Simulation summary

trigonal indium gallium antimonide (InGaSb$_2$) [No. 156], (0001) in-plane biaxial strain of -2%
functional: SevenNet-0 (machine-learned potential)
energy relative to the unstrained structure: 4.795 meV per atom
direction-averaged in-plane stress σ$_{ip}$ (positive for tension): -1.198 GPa

CoAgAl2 [P4/mmm], -3% biaxial strain in the (001) plane
functional: DFT-PBEsol
remark: doubtful
energy relative to the unstrained structure: 11.23 meV per atom

GaAlO3 [R3c], +1% uniaxial strain along [1-100], other dimensions held
functional: MACE-MPA-0 (machine-learned potential)
energy relative to the unstrained structure: 1.159 meV per atom
uniaxial stress (+ tensile, − compressive): 3.945 GPa

Li2N2S3O3 [C2], +2% uniaxial strain along [100], other dimensions held
functional: DFT-r2SCAN
energy relative to the unstrained structure: 0.718 meV per atom
uniaxial stress (+ tensile, − compressive): 0.733 GPa

low cristobalite (silicon(IV) oxide), (001) in-plane biaxial strain of +1.2%
functional: DFT-PBEsol
energy relative to the unstrained structure: 0.187 meV per atom
direction-averaged in-plane stress σ$_{ip}$ (positive for tension): 0.593 GPa

hexagonal strontium platinum antimonide (SrPtSb) [No. 187], +1.5% biaxial strain in (0001), no Poisson relaxation
functional: PET-OMat-S (machine-learned potential)
energy relative to the unstrained structure: 7.788 meV per atom
direction-averaged in-plane stress σ$_{ip}$ (positive for tension): 2.926 GPa

orthorhombic zirconium titanium nitride (ZrTi$_2$N$_3$) [No. 71], (001) in-plane biaxial strain of -3%
functional: MACE-MPA-0 (machine-learned potential)
energy relative to the unstrained structure: 27.83 meV per atom
direction-averaged in-plane stress σ$_{ip}$ (positive for tension): -14.71 GPa

tetragonal NbO$_8$Si$_2$Zr [No. 119], (110) in-plane biaxial strain of -1.5%
functional: DFT-PBEsol
energy relative to the unstrained structure: 4.860 meV per atom
direction-averaged in-plane stress σ$_{ip}$ (positive for tension): -4.703 GPa

cubic barium hafnium zirconium oxide (Ba$_2$HfZrO$_6$) [No. 225], (001) in-plane biaxial strain of +1%
functional: PET-OMat-S (machine-learned potential)
energy relative to the unstrained structure: 3.028 meV per atom
direction-averaged in-plane stress σ$_{ip}$ (positive for tension): 3.157 GPa

monoclinic AgIn intermetallic [No. 12], (001) in-plane biaxial strain of -1.5%
functional: r²SCAN+SOC
remark: doubtful
energy relative to the unstrained structure: 2.920 meV per atom

wurtzite gallium monophosphide [No. 186], under uniaxial strain of -2.4% in the [0001] direction, other dimensions fixed
functional: GFN1-xTB (tight binding)
energy relative to the unstrained structure: 6.192 meV per atom
uniaxial stress (+ tensile, − compressive): -3.733 GPa

trigonal MoS$_3$TeW [No. 156], (0001) in-plane biaxial strain of -1.5%
functional: PBE+D3(BJ)
energy relative to the unstrained structure: 7.355 meV per atom
direction-averaged in-plane stress σ$_{ip}$ (positive for tension): -4.094 GPa